Q: What does rVV10 give for Zr2RuRh [Amm2] (remark: doubtful: it includes the strain energy of another functional's geometry)?
A: The mixing enthalpy with respect to Cmcm ZrRh and Cmcm ZrRu is -18.61 meV per atom.

Q: What does r²SCAN+rVV10 give for Rh1 Ru3 Zr4 [Amm2] (remark: doubtful: the cell and its end members may not have kept one structure)?
A: The mixing enthalpy with respect to Cmcm ZrRh and Cmcm ZrRu is 4.758 meV per atom.